Calculated properties

Crystal	Symmetry	System	Theory	Calculated E$_g$^dir [eV]
Na$_2$PdF$_6$	#164	at 5 GPa	HSE06 hybrid DFT	4.030
SnGe12Si3	P3m1	-1.5% biaxial strain in the (0001) plane	HSE06 hybrid DFT	0.349
LiVN$_2$	#122	-	DSH	2.952
SrHfNb2O8	P-3m1	-	DD-r²SCANH	7.434